Simulation summary

gaseous (cyclopentadienyl)tris(dimethylamido)titanium (TiCp(NMe2)3), C atom (bonded to H, 2 C and Ti; one of 5 alike), isolated gas-phase molecule; r2SCAN on r2SCAN+rVV10 geometries; ground-state partial charge on C from Bader analysis: -0.21 e; net Bader charge of the core-ionized carbon atom, core-hole charge included: -1.30 e; max–min spread in initial-state C 1s chemical shifts among like atoms: 0.07 eV
gaseous HfF(NH3), name: amminefluorohafnium; ωB97X-D3(BJ); zero-point energy EZP: 1.041 eV; lowest harmonic vibrational frequency: 28 cm-1; max. harmonic vib. freq.: 3553 cm-1
Ge-Ge scission by OH⁻(aq) (Ge model cluster: GeH2F-GeH3), plus 3 explicit H2O, etchant conc. 1 M, proceeding associatively; B3LYP-D4/C-PCM (remark: this method missed its lab check; ωB97M-V's barriers for Ge and SiGe are far above those from measured etch rates); increase in Gibbs energy at 25 °C across the pair of points setting the barrier in ωB97M-V: 79.7 kJ mol⁻¹
gaseous Ga(OEt)2⁺, singlet, cation of: diethoxogallium; ωB97X-D3(BJ); Ga–O interatomic distance (central atom to ligand): 1.720 Å; O-Ga-O bond angle: 180 °
ZrAl in Cmcm, Cl substituting for Al in an off-center position; r2SCAN meta-GGA; defect relaxation volume (192-site supercell): 2.0 Å^3; nearest defect atom–Zr distance: 2.44 Å; off-centre displacement of the Cl defect atom from its site: 0.83 Å
interstitial Li in amorphous ZnSnO3, net charge +1, mean of the cells; r2SCAN meta-GGA (remark: a learned potential made the glass); Bader net charge qB of Li at the top of the migration barrier: 0.89 e; M_tot (migration transition state): 0 μ_B; distance between Li and the closest neighboring atom in the activated state of migration: 1.77 Å; E_strain(TS) of the amorphous host, migration: 1.31 eV
layered hexagonal (held flat) AlN with B on 8.33% of the cation sites, clamped to the wurtzite phase's (0001) plane at +2% biaxial strain, one quasi-random Al44B4N48 cell; r2SCAN+rVV10 (remark: not checked against measurements); cell length a: 3.122 Å; cell parameter c: 4.431 Å
the reaction CH2CHCHC* → CHCHCHC* + H* on Si-terminated TiSi(210) (axes b < c < a); harmonic transition-state theory on RPBE//rev-vdW-DF2; log10(kf/s⁻¹) at 200 °C: 4.1; log10(kf/s⁻¹) at 300 °C: 5.6; log10(kf/s⁻¹) at 400 °C: 6.7; log10 of the reverse reaction rate per site in s⁻¹ at unit coverages and 300 °C: 4.0
Ge in place of one Cu atom 3.7 Å below the Cu(110) surface; rev-vdW-DF2 (remark: this method missed its lab check on pure metals); substitutional formation energy E_form (Ge supplied by solid germanium, Cu removed to solid copper): 0.06 eV
gas-phase electron-impact dissociative ionization e + AlH(CF3) → AlH⁺ + CF3 + 2e; B2GP-PLYP-D3(BJ)//ωB97X-D3(BJ) (remark: not checked against measurements); reaction threshold energy from thermochemistry at 0 K: 9.98 eV
gaseous YCl2⁺, singlet, cation of: yttrium dichloride; ωB97X-D3(BJ); zero-point energy EZP: 0.060 eV
bare W(110), HfCl4 adsorbed on a full inhibitor layer of ethanol (bound by EtOH → C2H5O* + ½ H2; 6.7 per nm²), less one molecule per cell,, 1.48 nm² cell, gas at 10 Pa; transition-state theory on rev-vdW-DF2//r2SCAN+rVV10 (remark: not checked against measurements; it binds more strongly between the inhibitors; rates may be too high at low temperature; the reference layer relaxed to a lower form; with estimated vibrations); lg θeq for molecular adsorption at 250 °C, with no reactions considered: -10.3
the gas-phase dissociative ionization e⁻ + TiCl3Br → TiCl2Br + Cl⁺ + 2 e⁻; CCSD(T)//ωB97X-D3(BJ) (remark: not checked against measurements; some of this molecule's thresholds have a large triples correction); reaction threshold energy from thermochemistry at 0 K: 16.88 eV
Nb in Im-3m, Mn on Nb's site; DFT (PBEsol) (remark: this method makes the host too soft in shear; this method missed its lab check); formation energy change ΔE_form for a -1.5% hydrostatic change in cell volume: -128 meV; formation energy change ΔE_form for a +1.5% hydrostatic change in cell volume: 124 meV; strain-induced shift in formation energy, uniaxial stress along [100], ε = -1%: -28 meV; strain-induced shift in formation energy, uniaxial stress along [100], ε = +1%: 24 meV
gaseous RhFCl, name: chlorofluororhodium; r2SCAN-D4//ωB97X-D3(BJ) (remark: the doublet is spin-contaminated, so the true gap may differ much); electronic energy difference E(doublet) − E(quartet): 0.21 eV
Si(111), with one H on each top Si atom, reaction Si-H* + Hf(NEtMe)4 → Si-Hf(NEtMe)3* + HNEtMe (ligand exchange on a hydrogen-ended surface), 1.15 nm² cell; r2SCAN+rVV10; d(Hf-Si) of the new bond, product: 2.86 Å